Computed values

formula	space group	system	measured	theory	remark	surface energy γ [J/m^2]
(101̄0)-oriented HfMgAs₂ surface	R3̄m	thickness t = 4.4 Å	-	DFT (PBEsol)	-	1.0
(1 1 0)-oriented Hf₃SiN surface	Cmcm	thickness t = 12.9 Å	-	DFT (PBEsol)	-	2.6
(0 0 1)-oriented Co₅Se₈ surface	F4̄3m	thickness t = 14.5 Å	-	hybrid DFT (HSE06)	doubtful: it includes the strain energy of another functional's geometry	0.4
(112̄0)-oriented In₂V₃HfC₂ surface	P3m1	thickness t = 7.6 Å	-	r2SCAN+rVV10	-	2.4
CrRu3	Pmmn	(001) surface, 9.2 Å film	-	DFT (r2SCAN)	-	2.7
(1 1 0)-oriented Al₃Ni₂Pd surface	P4/mmm	thickness t = 4.1 Å	-	DFT (r2SCAN)	-	1.7
(101̄0)-oriented AlAg₂Y₃ surface	P3̄m1	thickness t = 8.7 Å	-	DFT (PBEsol)	-	1.2
(1 0 0)-oriented AlCu₃Ni₄ surface	I4/mmm	thickness t = 3.6 Å	-	DFT (PBEsol)	-	2.2
(0 0 1)-oriented IrNb surface	Pmma	thickness t = 4.8 Å	-	hybrid DFT (HSE06)	doubtful: it includes the strain energy of another functional's geometry	2.2
(101̄0)-oriented SnPtCa surface	P6̄2m	thickness t = 6.4 Å	-	DFT (PBEsol)	-	1.0
(101̄0)-oriented Rb₂FrBr₃ surface	P3̄m1	thickness t = 4.3 Å	-	r2SCAN+SOC	doubtful: it includes the strain energy of another functional's geometry	0.2
(1 0 0)-oriented K₃F₂Br surface	Immm	thickness t = 8.5 Å	-	DFT (r2SCAN)	-	0.3
(0 1 0)-oriented W₃HfC₄ surface	C2/m	thickness t = 7.8 Å	-	DFT (PBEsol)	-	3.1
(0 1 0)-oriented Al₄InP₂As₃ surface	Cm	thickness t = 8.0 Å	-	hybrid DFT (HSE06)	-	0.8
(1 0 0)-oriented Au₅Ta surface	C2/m	thickness t = 6.0 Å	-	DFT (r2SCAN)	-	1.0
(112̄0)-oriented Ni₂PdCo surface	P6̄m2	thickness t = 3.8 Å	-	vdW-DF-C09	doubtful: it includes the strain energy of another functional's geometry	2.9
(0001)-oriented AmCl₃ surface	P6₃/m	thickness t = 6.2 Å	-	DFT (PBEsol)	-	0.4
(0 1 0)-oriented YSbS₃ surface	P2₁/m	thickness t = 12.2 Å	-	DFT (PBEsol)	-	0.6
VNi2Ga	I4/mmm	(100) surface, 7.8 Å film	-	HSEsol	doubtful: it includes the strain energy of another functional's geometry	2.4
(1 0 0)-oriented Pt₄Rh₄Mo surface	I4/mmm	thickness t = 12.2 Å	-	r2SCAN+SOC	doubtful: it includes the strain energy of another functional's geometry	2.5
NbMo	Pm-3m	(110) surface, 6.8 Å film	-	DFT (r2SCAN)	-	2.8
(101̄0)-oriented Ga₂ZnAg₄Ca surface	R3̄m	thickness t = 5.1 Å	-	DFT (r2SCAN)	doubtful: it includes the strain energy of another functional's geometry	0.7
(1 1 0)-oriented PtZr₂Mg surface	P4mm	thickness t = 4.7 Å	-	r2SCAN+SOC	doubtful: it includes the strain energy of another functional's geometry	1.5
(0001)-oriented Zn₂IrGe surface	P6₃/mmc	thickness t = 4.1 Å	-	HISS	doubtful: it includes the strain energy of another functional's geometry	1.3
(1 0 0)-oriented PdLaSb₂ surface	P4/nmm	thickness t = 6.7 Å	-	DFT (PBEsol)	-	1.0
(0 0 1)-oriented Ni₃Pd₄TiGe₄ surface	P4̄2m	thickness t = 6.4 Å	-	DFT (PBEsol)	-	0.9
(1 0 0)-oriented BaLi₂GeO₄ surface	I4̄2m	thickness t = 8.1 Å	-	HISS+SOC	doubtful: it includes the strain energy of another functional's geometry	0.9
(1 0 0)-oriented MgBa₂S₂I₂ surface	I4/mmm	thickness t = 12.4 Å	-	PET-MAD-S 1.6 (machine-learned potential)	-	0.5
Al	Fm-3m	(001) surface, 10.0 Å film	Al (Fm-3m): mean surface energy = 1.14 J/m² (at 23-32% of melting temperature, possibly oxidized surface, void annealing)	rSCAN	doubtful: it includes the strain energy of another functional's geometry	1.0
(1 0 1)-oriented Sc₆C₂Bi₃ surface	I4/mmm	thickness t = 13.0 Å	-	r2SCAN+SOC	doubtful: it includes the strain energy of another functional's geometry	1.0
(0 0 1)-oriented NbRhO₄ surface	P2/c	thickness t = 5.1 Å	-	r2SCAN+D3(BJ)	-	1.6
Ga2Sn2Bi	P4/mbm	(100) surface, 12.8 Å film	-	hybrid DFT (HSE06)	doubtful: it includes the strain energy of another functional's geometry	0.3